compound  space group  system  functional  orientation-averaged phonon thermal conductivity at 300 K from r²SCAN Boltzmann transport calculations [W m⁻¹ K⁻¹]  lattice thermal conductivity along the least conductive direction at 300 K (BTE, r2SCAN) [W m⁻¹ K⁻¹]  ratio of largest to smallest principal lattice thermal conductivity at 300 K from the phonon Boltzmann equation at the r²SCAN level  r2SCAN Boltzmann-equation mean phonon linewidth relative to frequency at 300 K [%]  wave-like tunneling fraction of the lattice thermal conductivity at 300 K from the Boltzmann transport equation with r2SCAN [%]
ordered Mg0.5Zn0.5O  Pna21, no. 33  temperature: 300  Boltzmann equation in r²SCAN  24.96  23.59  1.14  0.86  1.01